DFT results

crystal, space group, case, theory, surface energy γ relative to the bulk crystal and gas-phase H₂ [J m⁻²]
hexagonal SiGe, P6̄m2, "(112̄0) facet, slab thickness 7.8 Å, H-passivated", r2SCAN meta-GGA, 0.240
diamond-cubic Ge, Fd-3m, "(111) surface, 13.1 Å film, hydrogen-capped", SevenNet-l3i5 (machine-learned potential), 0.347